Calculated properties

LDA on rescaled PBEsol geometries run on molybdenum silicide MoSi2, step edge parallel to [1-11] between (110) terraces, C11b structure, unreconstructed, one layer high, from the vicinal (2 1 -1) surface with terraces 5.9 Å wide, third lowest-energy edge termination in PBEsol at midway chemical potentials, whose least coordinated atom is Mo with 5 neighbours, with 1 fewer Si atom per period than the crystal and its terraces would have (remark: the same calculation in r2SCAN+rVV10 missed its lab check) finished: E_step per period (μ halfway between the pure-element limits) = 1747 meV, E_step per unit length (μ midway between the pure-element limits) = 388.3 meV/Å, E_step per period (Mo-rich, μ_Mo = μ of pure Mo) = 1311 meV, E_step per period (Si-rich, μ_Si = μ of pure Si) = 2183 meV
r²SCAN on r²SCAN+rVV10 geometries run on freestanding rutile-type GeO2 (P42/mnm) nanosheet with (100) faces and a thickness of 8 cation layers, adsorbate-free (remark: not checked against measurements) finished: surface formation energy (mean of both faces) = 1.2 J m⁻², energy with the rutile-structured bulk (P42/mnm) taken as zero = 236.1 meV per cation, magnitude of the vacuum-level step across the film = 0.00 eV